First-principles data

Task: estimate the r2SCAN+rVV10 result for Y₆C₂N (C2/m, No. 12).
Answer: volume per atom 22 Å3/atom